Within r2SCAN, Ni substituting for Cu (next to 8 Al and 3 Co) in IrCoCu2Al6 [P3m1] (25% Ni) is found to have a N(E) within ~0.4 eV of E<sub>F</sub> of 0.333 states/eV per atom.

Within BEEF-vdW, ZrIrCuAl [F-43m] is found to have a N(E) within ~0.4 eV of E<sub>F</sub> of 0.623 states/eV per atom.

ZrOsAs [P31m] was studied in rSCAN (remark: doubtful: the cell's symmetry or starting geometry may have kept it from a lower structure), where its N(E) within ~0.4 eV of E<sub>F</sub> equals 0.461 states/eV per atom.

Pt<sub>3</sub>Cu<sub>16</sub>Au<sub>2</sub>Zn<sub>3</sub> [P1] (close pair) was studied in r2SCAN-L, where its N(E) within ~0.4 eV of E<sub>F</sub> equals 0.342 states/eV per atom.

Within HSE06, Y<sub>i</sub><sup>0</sup> in SrCa<sub>2</sub>YPt [P4/mmm] (30-atom cell) (remark: doubtful: the cell, or its vacuum, may be too small for this result) is found to have a N(E) within ~0.4 eV of E<sub>F</sub> of 0.818 states/eV per atom.

Within WC, TaNbCo3Al3 [P4mm] is found to have a N(E) within ~0.4 eV of E<sub>F</sub> of 0.827 states/eV per atom.

Within PBEsol, ordered YIn₀.₅Ga₀.₅Al₂ [P4/mmm] is found to have a N(E) within ~0.4 eV of E<sub>F</sub> of 0.341 states/eV per atom and a ΔH<sub>mix</sub> relative to YGaAl<sub>2</sub> (P4/mmm) and YInAl<sub>2</sub> (P4/mmm) of 1.813 meV atom⁻¹.

Pd<sub>2</sub>Au<sub>5</sub>Ag [Pbam] was studied in r2SCAN+SOC, where its N(E) within ~0.4 eV of E<sub>F</sub> equals 0.331 states/eV per atom.

V<sub>Al</sub><sup>0</sup> (next to 6 Al, 2 Cu and 2 Ir) in TiIrCuAl<sub>6</sub> [P4mm] (36-atom cell) was studied in BLYP, where its N(E) within ~0.4 eV of E<sub>F</sub> equals 0.455 states/eV per atom.

In<sub>Au</sub><sup>0</sup> (next to 6 Au, 1 In, 3 Mg and 4 Sc) in MgSc<sub>2</sub>Au<sub>4</sub>In [R-3m] (32-atom cell) was studied in PBEsol, where its N(E) within ~0.4 eV of E<sub>F</sub> equals 0.450 states/eV per atom.

Within HSE06, V<sub>Zr</sub><sup>0</sup> in fcc zirconium (27-atom cell) is found to have a N(E) within ~0.4 eV of E<sub>F</sub> of 1.125 states/eV per atom.

Within r2SCAN-L, I<sub>Te</sub> (next to 1 Nb and 2 W) in NbW<sub>2</sub>MoTe<sub>8</sub> [Pmm2] (1 in 16) (remark: doubtful: the average over energy may be far from the value at the Fermi level itself, and can even change the other way) is found to have a N(E) within ~0.4 eV of E<sub>F</sub> of 0.249 states/eV per atom.